DFT results

Na3AlAs2 (Ibam) was studied in DFT-r2SCAN, where its optical permittivity ε_opt equals 6.44.

Within DFT-r2SCAN, NaHoTi₂O₆ (Pm) is found to have an optical permittivity ε_opt of 5.47, a lowest Γ-point optical vibrational wavenumber of 103 1/cm, a highest optical phonon frequency for q → 0 including the nonanalytic term of 816 1/cm and a mean polar phonon frequency of 142 1/cm.

RhSi₃As₃ (Cm) was studied in DFT-r2SCAN, where its optical permittivity ε_opt equals 16.98.

Within DFT-r2SCAN, Li₂SiN₂ (I4̄2d) is found to have an optical permittivity ε_opt of 4.20, a minimum optical vibrational frequency of 79 1/cm and a highest optical phonon frequency for q → 0 including the nonanalytic term of 1006 1/cm.

Sc3Ga3Al2O12 (Ia-3d) was studied in DFT-PBEsol, where its optical permittivity ε_opt equals 4.33, its lowest Γ-point optical vibrational wavenumber equals 93 1/cm, its highest optical phonon frequency for q → 0 including the nonanalytic term equals 799 1/cm and its mean polar phonon frequency equals 164 1/cm.

KLiTiO₃ (C2/c) was studied in DFT-HSE06, where its optical permittivity ε_opt equals 3.19, its lowest Γ-point optical vibrational wavenumber equals 77 1/cm and its highest optical phonon frequency for q → 0 including the nonanalytic term equals 905 1/cm.

Within DFT-r2SCAN, K₂Cu₂HfTe₄ (C222) is found to have an optical permittivity ε_opt of 6.30.

Within DFT-HSE06, BiMgO(BO₃) (Pnma) is found to have an optical permittivity ε_opt of 4.05, a lowest Γ-point optical vibrational wavenumber of 53 1/cm and a highest optical phonon frequency for q → 0 including the nonanalytic term of 1395 1/cm.

Within DFT-HSE06, half-Heusler LiCdSb is found to have an optical permittivity ε_opt of 15.06, a lowest Γ-point optical vibrational wavenumber of 136 1/cm and a highest optical phonon frequency for q → 0 including the nonanalytic term of 221 1/cm.

CsMoO₂F₃ (Imma) was studied in DFT-HSE06, where its optical permittivity ε_opt equals 2.32, its lowest Γ-point optical vibrational wavenumber equals -24 1/cm and its highest optical phonon frequency for q → 0 including the nonanalytic term equals 1055 1/cm.

NaTh2N3 (Immm) was studied in DFT-PBEsol, where its optical permittivity ε_opt equals 7.79, its lowest Γ-point optical vibrational wavenumber equals 104 1/cm, its highest optical phonon frequency for q → 0 including the nonanalytic term equals 577 1/cm and its mean polar phonon frequency equals 173 1/cm.

BiTaO4 (Pnna) was studied in DFT-r2SCAN, where its optical permittivity ε_opt equals 5.35, its lowest Γ-point optical vibrational wavenumber equals 29 1/cm, its highest optical phonon frequency for q → 0 including the nonanalytic term equals 902 1/cm and its mean polar phonon frequency equals 53 1/cm.

Cd3Si6P8 (P4332) was studied in DFT-r2SCAN, where its optical permittivity ε_opt equals 9.73.

Within DFT-r2SCAN, CsAlO2 (Fd-3m) is found to have an optical permittivity ε_opt of 3.08, a lowest Γ-point optical vibrational wavenumber of 74 1/cm and a highest optical phonon frequency for q → 0 including the nonanalytic term of 920 1/cm.

Within DFT-r2SCAN, TlPb2Te2Br (I4/mmm) is found to have an optical permittivity ε_opt of 14.34.

TiO(SO₄) (titanium oxide sulfate) (Cc) was studied in DFT-r2SCAN, where its optical permittivity ε_opt equals 3.57, its lowest Γ-point optical vibrational wavenumber equals 80 1/cm, its highest optical phonon frequency for q → 0 including the nonanalytic term equals 1287 1/cm, its combined spectral width of the hyperbolic regions equals 624 1/cm and its lowest polar transverse optical phonon frequency ωTO equals 238 1/cm.